DFT results

Sn3GeO8 (space group Immm, no. 71) by B3PW91 → computed direct gap Eg,dir 3.148 eV, median of the energy distribution of optical transitions 11.56 eV
BiAsSe3 (space group P2_1/m, no. 11) by r²SCAN → heat of formation -0.21 eV per atom
Ag9Cu (space group Pmmm) by PET-MAD-S 1.6 (machine-learned potential) → bulk elastic modulus 90 GPa
NaScRuH6 (sodium scandium ruthenium hydride) (space group F-43m, no. 216) by SevenNet-0 (machine-learned potential) → longitudinal wave velocity of the polycrystalline aggregate 5.478 km s⁻¹, isotropic aggregate VS 2.820 km s⁻¹, Debye temperature from elastic constants 453.8 K
Nb2S5 (niobium sulfide) (space group C2/m, no. 12) by r²SCAN (remark: doubtful: the gap is so narrow that the bands may be crossed or inverted) → computed band gap 0.11 eV
Ru3Ge (ruthenium germanide) (space group P6_3/mmc, no. 194) by GGA-PBEsol (remark: without LO-TO splitting) → highest-frequency Γ mode without LO–TO splitting 259 1/cm
intermetallic Fe3MnNi8 (space group C2/m, no. 12) by MACE-MPA-0 (machine-learned potential) → bulk elastic modulus 190 GPa
Ti4InN3 (titanium indium nitride) (space group P6_3/mmc, no. 194) by r²SCAN → bulk elastic modulus 202 GPa
intermetallic TaCo4Cu (space group F-43m, no. 216), biaxially strained by +3% in the (001) plane by r²SCAN → density of electronic states g(E) within roughly 0.2 eV on either side of the Fermi level 0.967 states/eV per atom, spin polarization near the Fermi level -52.25 %, largest on-site spin moment 1.565 Bohr magnetons
Ge2Bi2Te5 (space group Cm, no. 8), biaxially strained by +1.6% in the (100) plane by HSE → volume per atom 33.8 A^3/atom
BiInSb2Te6 (space group C2, no. 5), ordered C2 structure with 54% unlike-atom pairs by HSE → density of electronic states g(E) within roughly 0.4 eV on either side of the Fermi level 0.352 states/eV per atom
intermetallic LaRu3Ni2 (space group P6/mmm, no. 191) by r²SCAN → single-crystal elastic constant C33 296.9 GPa, single-crystal elastic constant C44 67.66 GPa, νH 0.378, longitudinal wave velocity of the polycrystalline aggregate 5.132 km s⁻¹, isotropic aggregate VS 2.270 km s⁻¹, Debye temperature from elastic constants 302.9 K
Sr3Ru2O7 (strontium ruthenium oxide) (space group I4/mmm, no. 139), +2% equibiaxial strain in (110), other strain components zero by r²SCAN → magnetization M 0.34 μB/atom
BaTi2SnO6 (space group P4/mmm) by GGA-PBEsol (remark: doubtful) → directionally averaged hole effective mass (harmonic mean) 0.824 m_e
AlGaV2O8 (aluminum gallium vanadium oxide) (space group Cm, no. 8) by GGA-PBEsol → volume per atom 10.9 A^3/atom
intermetallic MnPt7 (space group I4/mmm, no. 139) by PET-OMat-S (machine-learned potential) → bulk elastic modulus 198 GPa